Computed values

[r²SCAN] rhombohedral ScCuO2, temperature: 300: Γ_4ph/Γ_total of heat-carrying phonons at room temperature (r2SCAN, BTE) = 18 %, cutoff MFP giving half of the total lattice thermal conductivity at room temperature by the BTE with the r2SCAN meta-GGA = 88.7 nm, r2SCAN isotope effect P = (κ_pure − κ_nat)/κ_nat on the lattice thermal conductivity at room temperature = 2.0 %